{"compound": "MgB4", "space_group": "Pnma", "method": "HSE06", "hole Fermi surface complexity factor (HSE06)": 1.4, "HSE06 hole effective mass along the lightest direction [m_e]": 0.15, "HSE06-calculated hole mass mh along the highest-mass direction [m_e]": 0.65, "smallest HSE06-calculated vertical energy distance from the hole band to the next band near the VB edge [eV]": 2.06, "assured valence-band Fermi surface complexity factor Nv*K* from HSE06": 1.4, "assured hole density-of-states effective mass (HSE06) [m_e]": 0.38}
{"compound": "AgCdInSe3", "space_group": "C2221", "method": "HSE06", "calculated energy gap [eV]": 1.07}